{"compound": "Na3TeF", "space_group": "Pm-3m", "system": "-2.4% biaxial strain in the (001) plane, other dimensions held", "method": "HSE06+BSE", "refractive index at 589 nm including excitonic effects": 2.353}
{"compound": "BrClSe2V2", "space_group": "No. 6", "method": "SOGGA11-X", "net spin moment [μB/atom]": 0.67}
{"compound": "Y3AlC", "space_group": "Pm-3m", "method": "AM05", "remark": "doubtful: differences from other cells or methods may come from unequal k-meshes, smearings or other settings", "lowest Γ-point phonon frequency excluding acoustic modes (imaginary reported as negative) [cm⁻¹]": 103.6}
{"compound": "Cd4MgS6Zn", "space_group": "No. 156", "method": "PBEsol", "remark": "without LO-TO splitting", "top zone-centre optical mode [cm⁻¹]": 372}
{"compound": "InTaTi2", "space_group": "No. 123", "method": "PBEsol", "elastic Debye temperature θD [K]": 322.0}
{"compound": "CuHfP2", "space_group": "P4/nmm", "method": "LDA", "volume per atom [Å³/atom]": 14.1}
{"compound": "InGaSe2Te", "space_group": "Cm", "method": "r2SCAN+D3(BJ)", "remark": "without LO-TO splitting", "top zone-centre optical mode [cm⁻¹]": 300}
{"compound": "Ga8Se7Te", "space_group": "No. 156", "system": "+1.5% uniaxial strain along [11-20], other dimensions held", "method": "HSE06+D3(BJ)", "theoretical bandgap [eV]": 1.37}
{"compound": "Ta2WRu", "space_group": "Fm-3m", "method": "rSCAN", "mean Fermi speed [10⁵ m/s]": 4.709}
{"compound": "N3NbTiZr", "space_group": "No. 149", "method": "optB86b-vdW", "density of states N(E) averaged over approximately EF ± 0.4 eV [states/eV per atom]": 0.537}
{"compound": "MgTlBiCl6", "space_group": "P312", "method": "LDA", "orientationally averaged electronic relative permittivity εr,∞": 3.567, "n∞ (orientational average)": 1.889, "birefringence (ne − no)": -0.073}
{"compound": "BaPb3Se4", "space_group": "Cmmm", "method": "PBEsol", "lowest Γ-point phonon frequency excluding acoustic modes (imaginary reported as negative) [cm⁻¹]": 17.72}